TlBO3 (space group #167) was studied in DFT (r2SCAN), where its computed min. direct gap equals 1.82 eV.

Sc9N5 (space group Cm) (no spin) was studied in DFT (r2SCAN), where its E_form equals -1.50 eV per atom.

Within HSE06+D3, MgHg4Te5 (space group #119) is found to have a net magnetic moment μ of 0.00 μ_B/atom.

Within r2SCAN+rVV10, Ti2Zn2In (space group #83) is found to have a maximum local magnetic moment of 0.51 μ_B, a saturation magnetic polarisation J_s of 0.00 T, an absolute spin polarisation at the Fermi level of 0.00 % and an energy gain of the FM state over the most stable alternative spin configuration of -8 meV per magnetic atom.

BaPd2Bi2 (space group #11) was studied in HSE06 with spin-orbit coupling, where its HSE06 energy gap without minus with spin-orbit interaction equals 0.00 eV.

A Cl interstitial defect (Cl(i)) in NiGe2 (space group #64) was studied in DFT (r2SCAN), where its ΔV on adding one Cl atom equals 31.8 Å^3 and its ΔM_tot of the cell on adding one Cl atom equals 0.00 μ_B.

Within DFT (r2SCAN), BiMoO4 (space group #52) (remark: the magnetic order is undecided) is found to have a net magnetic moment μ of 0.15 μ_B/atom.

The (011) surface of CdSiAsP (space group I212121) was studied in r2SCAN+rVV10, where its specific surface energy equals 0.91 J/m².

Within DFT (r2SCAN), ScZr3O (space group #221) is found to have a net magnetic moment μ of 0.00 μ_B/atom.

MgP2 (space group #92) was studied in hybrid DFT (HSE06), where its computed min. direct gap equals 2.23 eV.

MgHgO2 (space group #166) was studied in hybrid DFT (HSE06), where its E_form equals -1.52 eV per atom.

Within DFT (r2SCAN), ScCoPO (space group #129) (remark: the magnetic order is undecided) is found to have a net magnetic moment μ of 0.11 μ_B/atom.